DFT results

crystal & system & method & remark & length of the breaking N-Si bond in the transition state [Å] & imaginary frequency of the transition state (magnitude, rigid slab) [cm⁻¹] & total net Bader charge of the adsorbed species in the TS geometry [e] & zero-point energy correction to the forward activation energy [eV] \\
\hline
reaction SiF$_3$N(CH$_3$)$_2$* → N(CH$_3$)$_2$* + SiF$_3$* on Ni-terminated δ-Ni$_2$Si(100) (axes b < a < c) & - & rev-vdW-DF2 & DFT didn't follow the whole path & 2.39 & 244 & -0.30 & -0.10 \\
the reaction SiH2N(C(CH3)(NCH3))(CH3)* → Me-amd* + SiH2* on Si-terminated NiSi2(111) & Me-amd: N,N'-dimethylacetamidinate & rev-vdW-DF2 & - & 2.86 & 77 & -0.48 & -0.05 \\